DFT results

Al₃As₄Ga₄P₃ (Imm2) by revTPSS => hole mass (harmonic mean over directions) 0.239 m_e
In₂O₅Pb₂ (Immm) by GGA-PBEsol => mean electron mass 0.90 electron masses
CdIn₅Pd₂ (Amm2), at a pressure of 1 GPa by GGA-PBEsol => volume 20.5 Å³ per atom
CFe₂NiZn (P4/mmm) by WC (remark: doubtful: it includes the strain energy of another functional's geometry) => energy of formation -0.07 eV per atom
InB3N3Sb (Cm) by HSE06 hybrid DFT (remark: doubtful: it relaxed to a cell whose proportions differ from the given one's by over 8%) => calculated band gap 0.00 eV
Cs5CoSO2 (P4/mmm) by GGA-PBEsol => density 4.276 g/cm³, mean distance to the nearest neighbour 2.609 Å, lattice constant a 5.761 Å, lattice constant c 9.214 Å, mean distance from the S site to its 12 nearest neighbours 3.869 Å
C₂N₂Se₂Zn (P2₁/c) by r²SCAN+D3(BJ) => density 3.396 g/cm³, mean distance to the nearest neighbour 1.458 Å, lattice constant a 5.481 Å, lattice constant b 3.904 Å, lattice constant c 12.60 Å, β of the conventional cell 92.85 °
CoLa₂MgO₆ (R3̄), uniaxial strain ∥ [0001]: +1.6% by CHGNet 0.3.0 (machine-learned potential) => volume 11.8 Å³ per atom
BaCoFeP₂ (C2) by SevenNet-l3i5 (machine-learned potential) => transverse speed of sound in a polycrystal 2.771 km/s, elastic Debye temperature 350.6 K
Na₂Se₄SnZn (I4̄2m), at a pressure of 4 GPa by GGA-PBEsol => hole mass (harmonic mean over directions) 0.519 m_e
S₂Se₂TiW (P6̄m2) by DFT-LDA => energy of formation -1.05 eV per atom
B2 FeRh by r2SCAN meta-GGA (remark: doubtful) => bulk modulus 215 GPa
MgAu2Ga (P63/mmc), +1.5% biaxial strain in the (11-20) plane, other dimensions held by r2SCAN meta-GGA => density of states within about 0.2 eV of the Fermi level 0.210 states/eV per atom, energy relative to the unstrained cell 5.486 meV/atom, mean in-plane stress, positive in tension 3.166 GPa
KLiO₄Se (Imm2), F4̄3m ordering by r2SCAN meta-GGA => lattice constant a 5.670 Å, lattice constant b 5.671 Å, lattice constant c 8.027 Å, density 2.432 g/cm³, mean distance to the nearest neighbour 1.907 Å
CrHf₂N₄Ti (Pmm2), +1.6% biaxial strain parallel to (100) by GGA-PBEsol => density of states within about 0.2 eV of the Fermi level 0.388 states/eV per atom, spin polarisation near the Fermi level -1.79 %, largest spin moment on one atom 2.191 μB, energy relative to the unstrained cell 8.292 meV/atom, mean in-plane stress, positive in tension 8.395 GPa
Ag₅ClSe₂ (C2/m) by HSE06 hybrid DFT => calculated smallest direct gap 2.375 eV, hole mass (harmonic mean over directions) 0.825 m_e